With SevenNet-l3i5 (machine-learned potential), we obtain for monoclinic Nb₂TiC₃ [C2/m] a bulk modulus of 280 GPa.